r2SCAN+D3(BJ) gives Si_As in BaZrAs₂O₈ (P-3, No. 147) (sublattice concentration 1/6) a total magnetization of the cell of 1 μ_B and a largest atomic spin magnetic moment of 0.445 μ_B.
rSCAN predicts that a neutral Ba interstitial in BaOsTeO6 (P312) (27-atom cell) has a total magnetization of the cell of 4 μ_B and a largest atomic spin magnetic moment of 1.475 μ_B.
r2SCAN+rVV10 predicts that Hf substituting for Bi (6-fold site) in ScBi3O6 (P21/c) (1 in 12) has a total magnetization of the cell of 1 μ_B and a largest atomic spin magnetic moment of 0.216 μ_B.
HISS gives Zr substituting for Am in RbAmCO5 (P63/mmc) (16.7% Zr) a total magnetization of the cell of 19 μ_B and a largest atomic spin magnetic moment of 3.397 μ_B.
r²SCAN gives Hf_V in VAl₂B₂O₇ (R32, No. 155) (sublattice concentration 1/4) a total magnetization of the cell of 11 μ_B and a largest atomic spin magnetic moment of 2.459 μ_B.
HISS predicts that Bi_Ti in SnB₂TiO₆ (R-3, No. 148) (sublattice concentration 1/4) has a total magnetization of the cell of 1 μ_B and a largest atomic spin magnetic moment of 0.233 μ_B.
r²SCAN predicts that C_N in bis(hydrazine)manganese(II) chloride (MnN₄H₈Cl₂) (C2/m, No. 12) (sublattice concentration 1/12) has a total magnetization of the cell of 14 μ_B and a largest atomic spin magnetic moment of 4.436 μ_B.
r²SCAN gives neutral Bi_Au (site 2 of 2) in AuBiO₂ (C2/m, No. 12) (supercell size: 32 atoms) a total magnetization of the cell of 1.999 μ_B.
PBEsol predicts that Co substituting for Fe in Y2Mn3FeSi4 (P-4m2) (1 in 4) (remark: doubtful) has a total magnetization of the cell of 24.11 μ_B.
PBEsol predicts that N substituting for O in H2Cu3O2F4 (P21/c) (1 in 8) (remark: not the ground state) has a total magnetization of the cell of 9 μ_B and a largest atomic spin magnetic moment of 0.695 μ_B.
TM gives Cr_Hg in zinc-blende mercury selenide (sublattice concentration 1/16) a total magnetization of the cell of 3.926 μ_B and a largest atomic spin magnetic moment of 3.516 μ_B.
r²SCAN gives neutral C_N in AgNCO (R-3, No. 148) (supercell size: 24 atoms) a total magnetization of the cell of 1 μ_B and a largest atomic spin magnetic moment of 0.194 μ_B.
r2SCAN+rVV10 predicts that neutral V_In (site 4 of 5) in In₅AlN₅As (P3m1, No. 156) (supercell size: 36 atoms) (remark: doubtful: a label or description may not fit the structure that was computed) has a total magnetization of the cell of 0.123 μ_B and a largest atomic spin magnetic moment of 0.020 μ_B.
r²SCAN gives neutral Hg_Rb in Rb₂PdHg₂Cl₈ (C2/m, No. 12) (supercell size: 26 atoms) a total magnetization of the cell of 1 μ_B and a largest atomic spin magnetic moment of 0.458 μ_B.
r²SCAN predicts that neutral V_Ru in double perovskite Sr₂GdRuO₆ (supercell size: 40 atoms) (remark: not the ground state) has a total magnetization of the cell of 32 μ_B and a largest atomic spin magnetic moment of 6.711 μ_B.
PBEsol predicts that Mn_Nb in cubic perovskite BaNbO₃ (12.5% Mn doping) (remark: doubtful) has a total magnetization of the cell of 3 μ_B.
PBEsol+U predicts that neutral V_Sb in Cs₂K₂ZnSb₂ (R-3m, No. 166) (supercell size: 28 atoms) (remark: doubtful: the moment doesn't fit the electron count, so bands are partly filled on this k-mesh) has a total magnetization of the cell of 0.750 μ_B and a largest atomic spin magnetic moment of 0.009 μ_B.
GAM predicts that Se_Cl in Ba₄As₂ClI (P2/m, No. 10) (sublattice concentration 1/4) has a total magnetization of the cell of 0.999 μ_B and a largest atomic spin magnetic moment of 0.179 μ_B.
r2SCAN+D3(BJ)-ATM gives neutral V_Hf (site 1 of 4) in Hf₄ZrSSe₉ (P3m1, No. 156) (supercell size: 45 atoms) (remark: doubtful: the moment doesn't fit the electron count, so bands are partly filled on this k-mesh) a total magnetization of the cell of 2.25 μ_B and a largest atomic spin magnetic moment of 0.299 μ_B.
GAM gives neutral V_Ge in GeSi₂ (P6₃/mmc, No. 194) (supercell size: 36 atoms) (remark: doubtful: the moment doesn't fit the electron count, so bands are partly filled on this k-mesh) a total magnetization of the cell of 0.720 μ_B and a largest atomic spin magnetic moment of 0.162 μ_B.
r²SCAN gives neutral v_O (3-fold site) in NiVO₄ (C2/c, No. 15) (supercell size: 36 atoms) a total magnetization of the cell of 7.999 μ_B and a largest atomic spin magnetic moment of 1.329 μ_B.
PBEsol gives neutral V_Cr in CrAl (Fd-3m, No. 227) (supercell size: 32 atoms) (remark: doubtful: the moment doesn't fit the electron count, so bands are partly filled on this k-mesh) a total magnetization of the cell of 4.222 μ_B and a largest atomic spin magnetic moment of 1.709 μ_B.
HLE17 gives neutral In_As (site 7 of 7) in In₂Al₅As₇ (Cm, No. 8) (supercell size: 42 atoms) a total magnetization of the cell of 2.006 μ_B and a largest atomic spin magnetic moment of 0.344 μ_B.
BEEF-vdW predicts that Sn_Ni in trirutile-type nickel tantalate (sublattice concentration 1/4) has a total magnetization of the cell of 4.009 μ_B and a largest atomic spin magnetic moment of 1.370 μ_B.